Hf2Ga (space group P63/mmc) by r2SCAN → mean Bader charge on hafnium atoms 0.73 e, mean Bader charge on gallium atoms -1.46 e
RuAu5Zn6 intermetallic (space group #65) by r2SCAN → mean Bader charge on ruthenium atoms -0.34 e, mean Bader charge on gold atoms -0.58 e, mean Bader charge on zinc atoms 0.54 e
lithium strontium lead iodide Li2SrPbI6 (space group #146) by r²SCAN+rVV10 → mean Bader charge on lithium atoms 0.91 e, mean Bader charge on strontium atoms 1.55 e, mean Bader charge on lead atoms 1.04 e, mean Bader charge on iodine atoms -0.74 e
LaPdGa2 intermetallic (space group #166) by r2SCAN → mean Bader charge on lanthanum atoms 1.47 e, mean Bader charge on palladium atoms -0.98 e, mean Bader charge on gallium atoms -0.24 e